Simulation summary

When CeRbSe4 [P4/nbm, #125] is calculated with hybrid DFT (HSE06), the calculated Eg is 1.54 eV.
We ran DFT (r2SCAN) on MgCaGe2S6 [C2/c, #15] and found that its m*_DOS (electrons) is 0.53 m₀, its 300 K effective density of conduction-band states NC is 9.7e+18 per cm³, its splitting between the lowest and second-lowest conduction bands is 0.56 eV, its effective mass of a hole (m*h) is 1.3 m₀, its hole DOS effective mass is 1.8 m₀ and its effective valence band density of states (300 K) is 6.2e+19 per cm³.